Relaxed structures from a DFT study of an In dangling bond (backed by two P and one O) near the interface of Al2O3 on In-terminated InP(001)

They can include metastable forms and reference structures, such as a clean host or a free molecule. Learned potentials proposed many of the starting structures, and made any amorphous part.

A reaction's end (Al58FHIn56O98P48), relaxed in r2SCAN:
262
Lattice="11.8136 0 0 0 11.8136 0 0.3338 0.4991 31.6408" pbc="T T T"
In 6.458 5.711 0.006
In 0.506 0.141 0.069
In 8.991 3.049 0.147
O 7.889 10.856 0.102
In 2.759 3.305 0.218
In 11.505 6.296 0.165
In 6.062 0.048 0.416
In 8.92 9.234 0.897
In 2.936 9.093 1.004
P 4.515 4.759 1.545
P 7.409 1.782 1.699
P 10.285 4.65 1.696
P 1.54 1.721 1.823
P 1.354 7.414 1.843
P 7.311 7.493 1.764
P 10.641 10.786 1.855
P 4.551 10.649 2.039
In 5.892 3.283 3.141
In 8.962 0.312 3.2
In 11.819 3.204 3.188
In 3.061 6.077 3.217
In 8.843 6.1 3.251
In 0.041 9.116 3.311
In 2.971 0.337 3.388
In 5.974 8.997 3.367
P 4.536 1.79 4.745
P 10.362 1.782 4.75
P 1.54 4.629 4.69
P 7.375 4.65 4.739
P 10.356 7.589 4.714
P 7.499 10.579 4.686
P 4.416 7.591 4.782
P 1.545 10.566 4.793
In 5.996 0.235 6.172
In 11.836 0.258 6.196
In 2.999 3.196 6.222
In 8.876 3.213 6.23
In 0.067 6.133 6.167
In 5.937 6.134 6.233
In 8.921 9.096 6.204
In 2.996 9.104 6.274
P 1.519 1.714 7.686
P 7.43 1.709 7.703
P 4.461 4.667 7.711
P 10.387 4.685 7.677
P 1.504 7.609 7.699
P 7.423 7.636 7.682
P 4.504 10.597 7.686
P 10.381 10.578 7.685
In 3.001 0.241 9.162
In 8.912 0.235 9.173
In 5.95 3.193 9.172
In 11.853 3.196 9.158
In 2.986 6.141 9.175
In 8.913 6.166 9.153
In 5.951 9.106 9.171
In 11.841 9.096 9.166
P 4.471 1.722 10.645
P 10.39 1.714 10.648
P 7.433 4.692 10.632
P 4.479 7.606 10.641
P 1.499 10.583 10.633
P 7.432 10.573 10.649
P 1.495 4.685 10.651
P 10.383 7.617 10.662
In 5.979 0.27 12.114
In 2.978 3.202 12.097
In 8.926 3.228 12.097
In 5.967 6.153 12.144
In 2.953 9.063 12.07
In 8.889 9.082 12.124
In 11.849 0.234 12.151
In 11.845 6.141 12.168
P 4.454 10.547 13.476
P 1.498 1.766 13.595
P 7.457 1.779 13.577
P 4.464 4.658 13.587
P 1.504 7.642 13.635
P 7.466 7.597 13.65
P 10.329 10.568 13.611
P 10.384 4.645 13.655
In 3.026 0.235 14.928
In 5.96 9.18 14.986
In 8.908 0.304 15.078
In 5.916 3.172 15.072
In 2.962 6.093 15.066
In 11.744 9.049 15.108
In 11.862 3.197 15.182
In 8.931 6.097 15.174
P 4.591 7.561 16.434
P 1.419 10.703 16.382
P 4.608 1.494 16.465
P 7.247 10.8 16.476
P 7.385 4.61 16.646
P 1.504 4.722 16.627
P 10.468 1.603 16.667
P 10.439 7.5 16.714
In 2.874 8.981 17.467
In 8.778 9.154 17.551
In 3.015 2.978 17.662
In 8.836 2.988 18.003
In 6.279 6.459 18.005
In 0.396 0.37 18.231
O 1.382 7.816 18.373
In 6.017 0.38 18.473
In 11.955 6.063 18.483
F 10.085 4.593 18.634
O 7.264 8.134 18.615
O 1.509 2.02 18.798
O 7.804 1.473 19.117
O 4.43 3.288 19.159
O 2.603 10.064 19.303
O 8.582 10.263 19.379
O 4.253 0.651 19.744
O 3.471 6.006 19.652
Al 1.229 8.882 19.748
O 5.584 10.241 19.812
O 0.774 4.612 19.949
Al 7.098 9.313 19.94
Al 4.626 4.789 20.001
O 6.125 5.769 19.993
O 11.348 9.312 19.986
O 11.537 11.76 20.135
Al 1.107 2.919 20.25
Al 10.071 10.658 20.338
Al 3.907 10.801 20.294
O 11.655 6.931 20.648
Al 4.338 2.196 20.745
Al 7.951 1.422 20.938
O 11.373 2.47 20.975
O 6.223 2.143 21.101
Al 3.092 6.782 21.126
O 2.213 8.268 21.103
O 2.582 2.903 21.245
O 9.506 0.459 21.329
Al 0.441 5.503 21.416
O 7.12 8.237 21.395
Al 10.895 8.331 21.513
O 8.515 3.082 21.631
O 4.742 3.989 21.591
Al 6.187 6.701 21.55
O 9.517 9.568 21.639
Al 11.34 0.807 21.811
O 3.125 10.616 21.967
Al 10.236 3.264 22.116
Al 6.651 3.664 22.103
O 2.114 5.64 22.14
O 4.526 6.904 22.147
O 7.281 11.93 22.11
O 4.248 1.128 22.336
O 10.904 4.886 22.408
O 1.211 0.895 22.544
Al 3.04 4.054 22.598
O 6.889 5.422 22.565
O 9.799 7.383 22.645
Al 2.113 9.223 22.613
Al 8.413 8.572 22.7
O 0.292 9.042 22.675
Al 5.928 1.038 22.791
Al 8.916 11.497 23.001
Al 2.818 12.101 22.991
O 10.806 11.46 23.22
O 10.938 2.28 23.421
O 6.473 2.652 23.543
Al 10.2 6.013 23.649
O 1.569 3.714 23.761
O 2.845 8.088 23.788
O 4.115 4.727 23.872
O 8.487 9.98 23.882
Al 1.007 2.023 23.954
Al 3.774 6.544 23.965
O 7.55 7.696 24.036
Al 11.732 10.213 23.979
O 8.771 1.109 24.136
O 1.748 10.322 24.229
Al 7.184 6 24.257
O 2.751 1.217 24.534
O 8.887 5.181 24.45
O 6.105 0.414 24.568
O 11.675 6.353 24.594
Al 7.271 1.727 24.79
Al 1.133 5.088 24.873
O 5.261 6.814 24.879
Al 10.238 1.621 25.083
Al 8.124 8.946 25.306
Al 2.364 8.965 25.252
O 12.023 1.412 25.404
Al 4.989 4.564 25.397
O 6.734 4.747 25.427
O 2.572 5.932 25.389
O 10.954 9.553 25.412
O 6.315 9.555 25.591
O 9.4 7.581 25.762
Al 8.464 4.116 25.901
Al 11.323 7.757 25.877
O 10.16 3.303 25.968
Al 6.04 11.235 26.045
Al 3.654 1.39 26.054
O 4.568 2.961 26.128
Al 5.368 8.149 26.058
O 7.768 2.485 26.243
O 1.206 8.306 26.384
O 3.693 8.739 26.369
O 9.688 0.455 26.476
O 0.998 4.264 26.455
O 4.528 11.805 26.731
O 8.551 9.716 26.908
Al 10.229 10.511 26.884
Al 0.719 0.962 26.991
O 4.466 5.316 27.025
Al 2.585 5.071 27.146
Al 11.368 3.577 27.24
O 11.063 6.522 27.198
Al 9.298 6.633 27.243
O 12.033 11.16 27.236
O 2.357 1.431 27.302
O 6.534 7.446 27.252
O 8.622 5.033 27.442
O 6.899 12.073 27.399
Al 8.388 1.275 27.583
Al 2.567 8.073 27.752
Al 4.787 3.63 27.894
O 11.508 1.98 28.042
O 1.898 6.41 28.112
Al 5.528 6.315 28.274
Al 7.633 8.849 28.263
O 3.044 3.778 28.375
O 10.785 9.415 28.419
O 4.128 7.535 28.548
Al 5.358 12.147 28.524
O 4.862 2.056 28.617
O 6.136 4.613 28.647
Al 12.058 6.121 28.56
O 6.066 9.68 28.634
O 8.818 7.464 28.667
O 8.546 2.664 28.757
O 11.642 4.418 28.821
Al 0.385 10.355 28.771
Al 3.042 1.906 28.934
Al 7.865 4.244 28.911
O 1.975 9.51 28.859
O 9.195 12.109 29.024
O 3.661 11.931 29.329
Al 10.639 1.212 29.416
Al 5.149 8.548 29.576
Al 9.994 8.392 29.681
O 11.451 7.102 29.809
O 8.455 9.534 29.775
O 6.101 7.086 29.932
O 11.777 11.702 29.897
Al 2.999 10.493 29.973
Al 8.025 11.204 29.989
O 6.426 12.024 30.01
O 1.726 2.146 30.147
Al 0.554 3.487 30.173
O 8.116 4.83 30.614
O 10.9 2.473 30.726
O 4.151 9.367 30.72
H 4.288 2.987 30.878
O 1.272 4.737 31.191
O 10.37 8.444 31.433
O 2.1 10.836 31.436

A reaction's end (Al58FH2In56O98P48, net moment 1 μB), relaxed in HSE06:
263
Lattice="11.8136 0 0 0 11.8136 0 0.3338 0.4991 31.6408" pbc="T T T"
In 6.431 5.714 0.015
In 0.51 0.128 0.08
O 7.876 10.824 0.108
In 8.981 3.067 0.158
In 2.746 3.324 0.239
In 11.485 6.321 0.178
In 6.076 0.03 0.439
In 8.923 9.229 0.916
In 2.935 9.093 0.991
P 4.518 4.75 1.563
P 7.419 1.776 1.704
P 10.29 4.655 1.699
P 1.542 1.715 1.822
P 1.358 7.421 1.846
P 7.317 7.484 1.772
P 10.641 10.78 1.865
P 4.55 10.637 2.04
In 5.905 3.276 3.146
In 8.973 0.315 3.209
In 11.828 3.205 3.185
In 3.067 6.082 3.218
In 8.852 6.099 3.256
In 0.051 9.12 3.318
In 2.98 0.338 3.383
In 5.981 8.994 3.366
P 4.544 1.787 4.737
P 10.376 1.785 4.745
P 1.55 4.632 4.679
P 7.386 4.649 4.735
P 10.365 7.593 4.709
P 7.505 10.579 4.678
P 4.427 7.591 4.778
P 1.556 10.572 4.787
In 6.008 0.239 6.161
In 11.852 0.265 6.191
In 3.014 3.203 6.208
In 8.893 3.219 6.221
In 0.082 6.141 6.153
In 5.954 6.138 6.224
In 8.934 9.103 6.195
In 3.011 9.111 6.262
P 1.537 1.722 7.669
P 7.445 1.713 7.682
P 4.48 4.669 7.692
P 10.408 4.694 7.654
P 1.518 7.617 7.68
P 7.441 7.64 7.666
P 4.519 10.603 7.666
P 10.395 10.586 7.67
In 3.023 0.251 9.14
In 11.874 3.21 9.133
In 3.008 6.151 9.146
In 8.944 6.176 9.13
In 5.973 9.117 9.148
In 11.86 9.106 9.147
In 8.93 0.248 9.153
In 5.971 3.198 9.152
P 4.49 1.73 10.622
P 10.412 1.734 10.614
P 1.522 4.696 10.619
P 7.473 4.69 10.593
P 4.503 7.611 10.604
P 10.405 7.629 10.64
P 1.524 10.594 10.604
P 7.446 10.591 10.62
In 2.98 9.069 12.032
In 5.997 0.281 12.093
In 11.878 0.26 12.105
In 3.006 3.222 12.069
In 8.953 3.235 12.081
In 6.016 6.163 12.083
In 11.882 6.154 12.134
In 8.91 9.107 12.092
P 4.473 10.548 13.445
P 4.541 4.655 13.526
P 10.356 10.611 13.548
P 1.519 1.791 13.565
P 7.48 1.785 13.553
P 10.405 4.68 13.618
P 7.481 7.612 13.592
P 1.529 7.664 13.6
In 3.035 0.235 14.879
In 3.088 6.156 14.948
In 5.995 9.183 14.949
In 8.917 0.299 15.052
In 5.99 3.208 15.071
In 11.807 3.175 15.132
In 8.999 6.19 15.144
In 11.712 9.064 15.052
P 1.389 10.757 16.345
P 4.722 1.399 16.394
P 1.759 4.564 16.446
P 4.602 7.602 16.438
P 7.307 10.745 16.454
P 7.497 4.624 16.611
P 10.402 1.672 16.65
P 10.558 7.501 16.672
In 2.928 9.134 17.412
In 8.838 9.072 17.512
In 3.101 2.751 17.628
In 6.359 6.426 17.929
In 0.285 0.44 18.157
In 8.815 2.983 18.268
O 1.492 7.898 18.37
In 6.044 12.078 18.443
In 1.331 5.882 18.495
O 7.248 8.131 18.551
O 1.492 2.019 18.782
O 7.725 1.312 19.161
O 4.37 3.301 19.165
O 2.654 10.096 19.305
O 8.621 10.183 19.352
F 9.61 6.076 19.552
O 4.281 0.655 19.741
O 3.211 5.933 19.702
Al 1.277 8.958 19.748
O 5.608 10.231 19.807
O 5.927 5.862 19.927
Al 7.12 9.271 19.897
O 0.695 4.557 19.977
Al 4.521 4.794 20.007
H 10.405 6.419 20.005
O 11.41 9.318 20.058
O 11.483 11.776 20.075
Al 1.099 2.86 20.27
Al 10.069 10.622 20.329
Al 3.942 10.82 20.312
Al 4.345 2.193 20.75
O 11.634 6.913 20.763
Al 7.91 1.376 20.958
O 11.364 2.447 21.012
O 6.203 2.164 21.129
O 2.202 8.291 21.114
Al 3.013 6.784 21.221
O 9.485 0.425 21.349
O 2.564 2.882 21.259
O 7.112 8.211 21.371
Al 0.378 5.455 21.461
Al 6.153 6.694 21.517
O 4.692 4.003 21.587
Al 10.927 8.346 21.581
O 9.521 9.544 21.638
O 8.49 3.035 21.674
Al 11.319 0.767 21.801
O 3.134 10.62 21.979
Al 6.66 3.645 22.125
O 4.492 6.868 22.131
O 7.256 11.933 22.15
Al 10.205 3.22 22.15
O 2.055 5.611 22.178
O 4.238 1.127 22.344
O 10.851 4.847 22.444
O 1.192 0.873 22.548
O 6.865 5.416 22.533
Al 3.017 4.03 22.618
Al 2.115 9.242 22.636
O 9.802 7.392 22.691
Al 8.404 8.554 22.69
O 0.309 9.045 22.734
Al 5.909 1.042 22.824
Al 8.909 11.486 23.015
Al 2.809 12.104 22.999
O 10.804 11.44 23.221
O 10.922 2.264 23.455
O 6.455 2.648 23.572
Al 10.171 6.007 23.677
O 1.551 3.689 23.777
O 2.842 8.073 23.783
O 4.094 4.713 23.889
O 8.476 9.962 23.871
Al 0.973 2.002 23.962
Al 3.752 6.523 24.01
O 7.532 7.688 24.03
Al 11.74 10.222 24.015
O 8.767 1.087 24.161
Al 7.15 5.996 24.245
O 1.765 10.32 24.248
O 2.735 1.206 24.542
O 8.851 5.176 24.457
O 6.09 0.415 24.596
O 11.655 6.33 24.61
Al 7.269 1.713 24.804
Al 1.114 5.071 24.881
O 5.253 6.821 24.871
Al 10.22 1.622 25.117
Al 2.359 8.945 25.252
Al 8.118 8.938 25.299
O 12.006 1.399 25.422
Al 4.975 4.523 25.406
O 6.709 4.74 25.418
O 2.55 5.924 25.391
O 10.95 9.555 25.434
O 6.309 9.555 25.601
O 9.393 7.573 25.758
Al 8.442 4.119 25.913
Al 11.311 7.751 25.882
O 10.146 3.31 25.987
Al 3.636 1.373 26.068
O 4.552 2.94 26.144
Al 5.364 8.148 26.061
Al 6.033 11.231 26.072
O 7.764 2.483 26.246
O 1.199 8.295 26.378
O 3.684 8.725 26.365
O 9.675 0.456 26.506
O 0.984 4.262 26.463
O 4.522 11.803 26.751
O 8.544 9.709 26.9
Al 10.219 10.509 26.9
Al 0.701 0.964 27.01
O 4.446 5.303 27.018
Al 2.566 5.066 27.155
O 11.047 6.531 27.212
Al 9.282 6.637 27.246
O 2.342 1.42 27.313
Al 11.356 3.58 27.255
O 6.519 7.439 27.253
O 12.016 11.165 27.253
O 8.596 5.043 27.448
O 6.889 12.078 27.42
Al 8.376 1.285 27.605
Al 2.554 8.069 27.751
Al 4.762 3.627 27.905
O 11.493 1.986 28.055
O 1.883 6.411 28.113
Al 5.512 6.312 28.272
Al 7.624 8.853 28.259
O 3.023 3.774 28.373
O 10.776 9.422 28.429
O 4.114 7.529 28.54
Al 5.348 12.158 28.545
O 4.842 2.061 28.64
O 6.112 4.614 28.646
Al 12.044 6.124 28.571
O 6.057 9.669 28.632
O 8.806 7.469 28.668
O 8.513 2.677 28.758
O 11.638 4.421 28.83
Al 0.373 10.36 28.784
Al 3.024 1.905 28.945
Al 7.839 4.251 28.92
O 1.963 9.513 28.853
O 9.181 12.132 29.053
O 3.653 11.93 29.335
Al 10.635 1.217 29.434
Al 5.138 8.538 29.567
Al 9.978 8.398 29.681
O 11.442 7.103 29.823
O 8.446 9.541 29.757
O 6.073 7.074 29.939
O 11.766 11.704 29.913
Al 2.992 10.488 29.965
Al 8.012 11.204 29.995
O 6.415 12.022 30.031
O 1.702 2.133 30.146
Al 0.546 3.485 30.185
O 8.085 4.826 30.629
O 10.878 2.49 30.73
O 4.136 9.356 30.708
H 4.248 3.041 30.852
O 1.266 4.726 31.203
O 10.354 8.454 31.429
O 2.098 10.831 31.429

A reaction's end (Al58FH2In56O98P48, net moment 1 μB), relaxed in HSE06:
263
Lattice="11.8136 0 0 0 11.8136 0 0.3338 0.4991 31.6408" pbc="T T T"
In 6.414 5.711 0.014
In 0.497 0.128 0.08
O 7.871 10.835 0.115
In 8.968 3.071 0.161
In 2.734 3.324 0.243
In 11.492 6.307 0.176
In 6.067 0.032 0.448
In 8.91 9.223 0.904
In 2.917 9.088 0.98
P 4.51 4.742 1.559
P 7.412 1.774 1.704
P 10.285 4.649 1.696
P 1.533 1.707 1.817
P 1.355 7.41 1.841
P 7.306 7.476 1.761
P 10.632 10.77 1.854
P 4.537 10.624 2.031
In 5.894 3.266 3.142
In 8.964 0.302 3.199
In 11.814 3.19 3.182
In 3.058 6.07 3.214
In 8.84 6.088 3.245
In 0.039 9.106 3.304
In 2.97 0.322 3.375
In 5.968 8.979 3.357
P 4.538 1.767 4.724
P 10.369 1.764 4.737
P 1.545 4.611 4.668
P 7.381 4.631 4.723
P 10.359 7.575 4.692
P 7.499 10.559 4.662
P 4.421 7.572 4.77
P 1.549 10.549 4.772
In 6.001 0.216 6.146
In 0.073 6.117 6.135
In 11.845 0.236 6.176
In 3.006 3.176 6.195
In 8.882 3.194 6.21
In 5.945 6.112 6.212
In 8.927 9.079 6.177
In 2.999 9.086 6.251
P 10.405 4.666 7.634
P 7.439 7.61 7.645
P 4.513 10.576 7.647
P 1.535 1.688 7.651
P 7.438 1.683 7.668
P 4.476 4.635 7.677
P 1.51 7.584 7.664
P 10.394 10.551 7.652
In 3.021 0.22 9.127
In 8.925 0.209 9.131
In 5.96 3.159 9.142
In 11.87 3.176 9.106
In 2.996 6.11 9.126
In 8.94 6.144 9.107
In 5.968 9.086 9.119
In 11.85 9.066 9.134
P 4.486 1.69 10.618
P 10.411 1.696 10.584
P 1.522 4.644 10.6
P 7.477 4.652 10.57
P 4.5 7.574 10.568
P 10.397 7.585 10.632
P 7.444 10.547 10.594
P 1.524 10.55 10.583
In 6.007 6.125 12.042
In 2.991 9.03 12.004
In 6.006 0.235 12.076
In 11.881 0.227 12.072
In 2.991 3.171 12.07
In 8.948 3.183 12.053
In 11.874 6.094 12.109
In 8.892 9.06 12.073
P 4.488 10.493 13.427
P 7.488 1.737 13.537
P 4.55 4.619 13.499
P 10.323 10.599 13.509
P 1.516 1.724 13.569
P 10.435 4.583 13.613
P 1.558 7.583 13.565
P 7.442 7.577 13.59
In 11.84 9.137 14.893
In 3.052 11.98 14.872
In 5.971 3.149 15.034
In 8.849 5.971 15.019
In 3.142 6.12 14.956
In 5.944 9.132 14.992
In 8.969 0.327 15.079
In 11.737 2.992 15.177
P 10.276 7.696 16.348
P 1.425 10.67 16.341
P 4.739 1.346 16.384
P 1.805 4.428 16.356
P 7.246 10.797 16.421
P 4.57 7.57 16.544
P 7.453 4.54 16.637
P 10.547 1.415 16.777
H 11.03 7.035 17.335
In 2.858 9.073 17.577
In 8.753 9.24 17.581
In 3.139 2.662 17.653
In 8.847 2.803 18.003
In 6.401 6.432 17.961
In 1.625 5.674 18.426
O 1.368 7.72 18.386
In 6.068 0.304 18.468
O 7.318 8.122 18.645
In 0.905 11.769 18.619
O 1.574 1.928 18.867
O 7.746 1.4 19.181
O 4.379 3.338 19.176
O 2.616 10.386 19.209
F 9.59 4.113 19.327
O 8.535 10.28 19.431
O 3.312 5.983 19.713
O 4.333 0.719 19.769
O 5.563 10.228 19.824
Al 0.805 8.332 19.904
O 0.768 4.579 19.974
Al 4.596 4.812 20.029
O 6.004 5.871 19.973
O 11.115 9.21 19.963
Al 7.073 9.302 19.956
Al 1.118 2.858 20.287
Al 3.93 10.886 20.309
O 11.583 11.636 20.338
Al 10.011 10.692 20.393
Al 4.361 2.238 20.787
O 11.789 7.064 20.881
Al 7.918 1.435 20.985
O 11.395 2.442 21.013
O 2.237 8.356 21.002
O 6.212 2.204 21.164
Al 3.053 6.842 21.232
O 2.579 2.906 21.288
O 9.489 0.486 21.36
Al 0.403 5.491 21.431
O 7.09 8.255 21.429
O 4.705 4.039 21.612
Al 6.17 6.715 21.558
Al 10.78 8.408 21.647
O 8.476 3.059 21.753
O 9.45 9.664 21.752
Al 11.323 0.807 21.896
O 3.133 10.666 21.971
Al 10.213 3.261 22.085
Al 6.696 3.671 22.17
O 2.082 5.65 22.154
O 4.514 6.912 22.152
O 7.254 11.96 22.156
O 4.242 1.155 22.371
O 10.846 4.907 22.384
O 1.202 0.908 22.604
Al 3.024 4.072 22.623
O 6.875 5.448 22.579
Al 2.088 9.294 22.557
O 9.719 7.415 22.682
O 0.267 9.145 22.654
Al 5.911 1.071 22.845
Al 8.328 8.622 22.766
Al 8.888 11.509 23.041
Al 2.815 12.13 23.029
O 10.77 11.508 23.313
O 10.922 2.307 23.429
O 6.428 2.682 23.612
Al 10.156 6.022 23.654
O 2.792 8.091 23.714
O 1.546 3.746 23.777
O 4.087 4.748 23.906
O 8.425 10.014 23.948
Al 0.99 2.056 23.983
Al 3.741 6.558 24.021
Al 11.736 10.267 24.017
O 7.507 7.727 24.088
O 8.745 1.133 24.166
O 1.752 10.342 24.218
Al 7.141 6.033 24.287
O 8.849 5.217 24.474
O 6.085 0.436 24.613
O 2.743 1.238 24.572
O 11.634 6.37 24.586
Al 7.255 1.744 24.833
Al 1.103 5.122 24.883
O 5.239 6.858 24.884
Al 10.218 1.646 25.093
Al 2.337 8.953 25.204
O 12.005 1.461 25.43
Al 4.978 4.529 25.409
O 6.708 4.768 25.443
O 2.534 5.981 25.388
Al 8.094 8.969 25.362
O 10.943 9.575 25.421
O 6.295 9.582 25.646
O 9.381 7.612 25.789
Al 8.447 4.142 25.922
Al 11.292 7.781 25.886
O 10.144 3.337 25.977
Al 3.637 1.393 26.095
Al 5.35 8.172 26.087
Al 6.027 11.26 26.09
O 4.558 2.954 26.155
O 7.758 2.515 26.27
O 3.662 8.758 26.319
O 1.187 8.319 26.352
O 9.674 0.482 26.497
O 0.982 4.3 26.459
O 4.519 11.823 26.777
O 8.545 9.744 26.94
Al 10.217 10.54 26.9
Al 0.694 0.995 27.013
O 4.441 5.319 27.011
Al 11.353 3.604 27.248
Al 2.565 5.095 27.157
O 11.048 6.546 27.205
O 12.009 11.191 27.24
O 2.337 1.441 27.331
Al 9.282 6.656 27.263
O 6.537 7.454 27.252
O 6.886 12.108 27.43
O 8.604 5.059 27.46
Al 8.38 1.304 27.609
Al 2.548 8.105 27.718
Al 4.758 3.648 27.909
O 11.484 2.013 28.055
O 1.886 6.447 28.106
Al 5.52 6.326 28.26
Al 7.641 8.869 28.292
O 3.019 3.802 28.375
O 10.786 9.435 28.425
O 4.129 7.571 28.481
O 4.835 2.087 28.649
O 6.116 4.628 28.634
Al 12.05 6.145 28.564
Al 5.347 12.19 28.561
O 8.814 7.483 28.69
O 6.08 9.679 28.665
O 8.533 2.69 28.771
O 11.642 4.443 28.824
O 1.966 9.544 28.826
Al 0.375 10.387 28.773
Al 7.841 4.26 28.924
Al 3.019 1.929 28.961
O 9.18 12.14 29.049
Al 10.624 1.243 29.432
O 3.656 11.955 29.356
Al 5.131 8.546 29.562
Al 10.001 8.411 29.691
O 11.455 7.12 29.82
O 8.47 9.557 29.783
O 6.042 7.069 29.937
O 11.763 11.729 29.899
Al 2.988 10.504 29.959
Al 8.013 11.219 30.002
O 6.418 12.045 30.037
O 1.691 2.155 30.15
Al 0.535 3.504 30.186
O 8.073 4.832 30.631
O 10.87 2.509 30.731
O 4.116 9.354 30.695
H 4.225 3.038 30.847
O 1.259 4.744 31.203
O 10.367 8.449 31.44
O 2.08 10.828 31.418
